hybrid DFT (HSE06) predicts that Au on Si's site next to interstitial Fe in diamond cubic Si [Fd-3m] (charge 0, spin 3/2, about Cs symmetry, nucleus: Si with 3 Si at 2.33 to 2.34 Å, 1 Au at 2.42 Å and 1 Fe at 2.91 Å, 2.91 Å from the atom with the most spin) (remark: the isotropic part lacks core polarization) has an isotropic ²⁹Si hyperfine coupling a of -18.2 MHz and an axial ²⁹Si hyperfine coupling b (A∥ = a + 2b) of -1.18 MHz.